PBE0-D3(BJ)/SMD//B3LYP-D4 with no outer waters and a literature proton hydration energy run on aqueous acid–base equilibrium [ZrF(OH)3(H2O)2] ⇌ H⁺ + [ZrF(OH)4(H2O)]⁻ (remark: the same calculation in ωB97M-V/SMD missed its lab check; the method's mean absolute error on like measurements is 4.1 log units) finished: acid dissociation constant (pKa) at 25 °C = 10.5
RPBE//rev-vdW-DF2 run on CN* on Al/Ni-terminated NiAl(110) precovered with 10.7 O*/nm², periodic surface cell of 0.94 square nanometres (remark: the same calculation in rev-vdW-DF2 missed its lab check on clean surfaces; the surface itself rearranges) finished: formation energy E_f with respect to gaseous CH4, NH3 and H2 = 3.22 eV, change in adsorption energy relative to the clean surface (positive = weaker binding) = 0.25 eV
r2SCAN run on amorphous InGaZnO4, O atom (bonded to 3 In and 1 Zn; 2.75 Å from the defect) at an O vacancy holding two H (charge 0; as two H on metals; the missing O was bonded to 3 In and 1 Ga; nearest metals Ga at 1.7 Å, In at 2.1 Å, In at 2.3 Å, In at 2.6 Å and Zn at 3.4 Å) (remark: such values missed their lab check; a learned potential made the glass) finished: ¹⁷O NMR quadrupolar coupling parameter C_Q = 3.45 MHz, quadrupolar asymmetry parameter η_Q = 0.16
LAK + Landauer transport run on Al at the symmetric (11-23)[1-100] tilt GB in Ru (hcp), substituted for Ru, areal solute concentration 3.63 atoms/nm² (remark: the same calculation in r2SCAN missed its lab check on pure metals' clean boundaries; may not be converged) finished: added area-specific resistance vs. the undoped boundary = 0.023 fΩ m², resistance-area product = 0.680 fΩ m², ⟨R⟩, average electron reflection probability = 54.3 %, G/A (Landauer) = 0.7986 ×10¹⁵ S/m²
RPBE run on single adsorbed Co atom on Co(0001) surface-alloyed with Ni to 25% of the top layer (remark: not checked against measurements; the added element's arrangement is assumed) finished: adatom migration barrier for hopping in the most favorable direction = 0.267 eV
r2SCAN-D4//ωB97X-D3(BJ) run on gaseous TeMe(vinyl), name: methyl(vinyl)tellurium (remark: not checked against measurements) finished: vertical ionization energy = 7.63 eV, adiabatic ionization energy = 7.57 eV
r2SCAN-D4/SMD//B3LYP-D4 run on HCl + Sn(OH)3(NHSn(OH)3) → Sn(OH)3(NH2) + SnCl(OH)3 (in water), undissociated solutes at 1 mol L⁻¹ in pure water, no explicit solvent molecules (remark: checked against only a few measurements) finished: Δ_rG(25 °C) = -77.9 kJ mol⁻¹
LAK on r2SCAN geometries run on amorphous-phase Ga2O3, O atom (bonded to 3 Ga at 1.84 to 1.96 Å), quenched sample no. 4, free of defects (remark: such values missed their lab check; a learned potential made the glass) finished: ¹⁷O NMR quadrupolar coupling parameter C_Q = 5.43 MHz
B3LYP-D4/C-PCM run on second transition state in the aqueous cleavage of the Si-C bond of Si(OH)3-CH2NH2 (a cluster model of a low-k film, as made or after a plasma) by acid hydrolysis with H3O⁺, 3 further explicit waters, etchant at 1 mol/L, associative path; at this point: Si-C breaks and 2 H transfers finished: Si–C distance to the leaving group = 2.767 Å, magnitude of the imaginary wavenumber = 369 cm^-1
transition-state theory with Eckart tunneling on r2SCAN-D4//ωB97X-D3(BJ) run on gas-phase reaction Hf(CH3O)3Cp + cyclo[OSiH2OSiH2OSiH2] → Hf(OSiH2OSiH2OSiH2(cyclo[CHCHCHCHCH]))(CH3O)3, second reactant: a molecular model of a siloxane ring of three Si; surface modeled: silica (remark: not checked against measurements) finished: log₁₀ of the second-order rate constant (cm³ molecule⁻¹ s⁻¹) in the infinite-pressure limit at 100 °C = -33.5, log₁₀ of the second-order rate constant (cm³ molecule⁻¹ s⁻¹) in the infinite-pressure limit at 200 °C = -29.8, log₁₀ of the second-order rate constant (cm³ molecule⁻¹ s⁻¹) in the infinite-pressure limit at 300 °C = -27.4, log₁₀ of the second-order rate constant (cm³ molecule⁻¹ s⁻¹) in the infinite-pressure limit at 400 °C = -25.6
r2SCAN+SOC + Boltzmann transport with a constant mean free path run on Ba (#229), r2SCAN-optimized geometry (remark: not checked against measurements; the structure isn't fully relaxed) finished: transverse Lorentz-force magnetoresistance Δρ/ρ (mean over three axes, B × MFP = 100 T nm) = 0.48 %, transverse Lorentz-force magnetoresistance Δρ/ρ (mean over three axes, B × MFP = 1000 T nm) = 30 %, longitudinal orbital MR ratio [ρ(B) − ρ(0)]/ρ(0) at Bℓ = 100 T nm, three-axis mean = 0.34 %, longitudinal orbital MR ratio [ρ(B) − ρ(0)]/ρ(0) at Bℓ = 1000 T nm, three-axis mean = 17 %
transition-state theory on r2SCAN+rVV10 run on SiN:H (Si-rich, amorphous, H content 13 at.%, model Si52N56H16), reaction Si-N + NH3 → Si-NH2 + H-N of one molecule with one Si-N bond, single representative site, d(Si–N) = 1.71 Å, attacked Si coordination: 1 H + 3 N, leaving N coordination: 3 Si, ∠Si–N–Si = 115° and 118° to the breaking bond (remark: not checked against measurements; the glass is a bond-switching model; other bonds change too; may be several orders of magnitude too high; includes the molecule's move from another atom, where it may react more easily; the attacked bond doesn't fully break; no tunnelling or back reaction) finished: log10(k/s⁻¹) at 25 °C, with the molecule already next to the bond = -25.3